Ca₂HgP₂ (I4/mmm, tetragonal), on the lattice of Sr2HgP2
functional: r²SCAN0
calculated minimum vertical band gap: 2.562 eV